La₆NTe₅ in C2/m
functional: r2SCAN+rVV10
mean interband ε2 from 800 to 2500 nm: 13

Co₅RhPt₂ in I4mm
functional: r²SCAN
states at the Fermi level: 0.53 per eV per atom

CaGa₆Te₁₀ in C2
functional: r2SCAN+rVV10
electron mass (along b): 0.46 m_e
electron mass (at 2° from [10−1]): 0.64 m_e
electron mass (at 18° from [101]): 1.6 m_e

CrRhO₄ in Cmmm
functional: r2SCAN+U
colour CIELAB (L*): 52
colour CIELAB (a*): 2
colour CIELAB (b*): -10
colour CIELAB (C*): 10

KAgAlF₆ in C2
functional: r²SCAN
distance to the next valence band of its spin: 1.04 eV
distance to the valence top of the other spin: 0.33 eV

SrCuAl in C2/m
functional: r²SCAN
interband ε2 (3 eV): 5.3
interband ε2 (5 eV): 4.1

β-Cu₂HgI₄
functional: r2SCAN+rVV10
mean Bader basin volume (Cu): 16.6 Å³
mean Bader basin volume (Hg): 27.8 Å³
mean Bader basin volume (I): 40.9 Å³

MoPt6Ga in P4/mmm
functional: r²SCAN
resistivity times mean free path along worst axis: 26.8 ×10⁻¹⁶ Ω m²
spin polarisation of current: 52 %

Ba₂Sn in Fm3̄m
functional: r²SCAN
mean Bader charge (Ba): 1.17 e
mean Bader charge (Sn): -2.33 e

Cs₃NaZn₂Sn₂ in Pm
functional: r2SCAN shifted to the HSE06 gap
refractive index at 589 nm (at 32° from c): 3.15
refractive index at 589 nm (at 17° from a): 2.75
refractive index at 589 nm (along b): 3.55

Hf₂NiRh in P2₁/m
functional: r²SCAN
electrons per atom (filled shells, Hf 5d): 3.0
band centre from the Fermi level (filled shells, Hf 5d): -2.55 eV
electrons per atom (filled shells, Ni 3d): 8.8
band centre from the Fermi level (filled shells, Ni 3d): -2.18 eV
electrons per atom (filled shells, Rh 4d): 8.3
band centre from the Fermi level (filled shells, Rh 4d): -3.19 eV

Sr₂Pd₃Sb in R3̄m
functional: r²SCAN
interband ε2 (0.5 eV): 52
interband ε2 (0.75 eV): 46
interband ε2 (1 eV): 41
interband ε2 (1.25 eV): 20
interband ε2 (1.5 eV): 13
interband ε2 (2 eV): 12

Cu₆AgZn₁₂ in R3̄
functional: r²SCAN
mean Bader charge (Cu): -0.16 e
mean Bader charge (Ag): -0.39 e
mean Bader charge (Zn): 0.11 e

Ag₄Bi₃GeTe₈ in R3̄m
functional: r2SCAN+rVV10
colour CIELAB (L*): 87
colour CIELAB (a*): -2
colour CIELAB (b*): -2
colour CIELAB (C*): 3

LiInTeS in Cc
functional: r2SCAN+rVV10 shifted to the HSE06 gap
calculated onset above band gap: 0.08 eV
onset of direct absorption at 10 per μm: 3.07 eV
direct absorption at 589 nm: 0.00 per μm
efficiency of an ideal solar cell 0.5 μm thick by direct absorption: 12.1 %

Ca₂CoWO₆ in R3
functional: r2SCAN+U
distance to the next valence band of its spin: 0.12 eV

LiAcMgSe₃ in P2₁/m
functional: r2SCAN shifted to the HSE06 gap
calculated onset above band gap: 0.62 eV
onset of direct absorption at 10 per μm: 3.70 eV
direct absorption at 589 nm: 0.00 per μm
efficiency of an ideal solar cell 0.5 μm thick by direct absorption: 4.4 %

RuPdAs in F4̄3m
functional: r²SCAN
nearest neighbours (Pd–As): 2.49 Å
nearest neighbours (Ru–As): 2.49 Å

ZrPtAuIn in F4̄3m
functional: r²SCAN
electrons per atom (filled shells, Zr 4d): 3.0
band centre from the Fermi level (filled shells, Zr 4d): -2.90 eV
electrons per atom (filled shells, Pt 5d): 9.0
band centre from the Fermi level (filled shells, Pt 5d): -3.39 eV
electrons per atom (filled shells, Au 5d): 9.6
band centre from the Fermi level (filled shells, Au 5d): -5.29 eV

CsSbBrF3 in P-1
functional: r2SCAN shifted to the HSE06 gap
onset of direct absorption at 1 per μm: 5.05 eV
calculated onset above band gap: 0.16 eV
onset of direct absorption at 10 per μm: 5.14 eV
direct absorption at 589 nm: 0.00 per μm
efficiency of an ideal solar cell 0.5 μm thick by direct absorption: 0.0 %

V2Ru3Si in Cmmm
functional: r²SCAN
volume: 13.0 Å³/atom

Pd₂AuAl₂ in P4/mbm
functional: r²SCAN
volume: 15.2 Å³/atom

Cm₆OsBr₁₀ in P1̄
functional: r2SCAN+rVV10
volume: 32.7 Å³/atom

NaLi₂BiBr₆ in R3
functional: r2SCAN shifted to the HSE06 gap + spin-orbit coupling
onset of direct absorption at 1 per μm: 3.14 eV
calculated onset above band gap: 0.02 eV
onset of direct absorption at 10 per μm: 3.25 eV
direct absorption at 589 nm: 0.00 per μm
efficiency of an ideal solar cell 0.5 μm thick by direct absorption: 3.2 %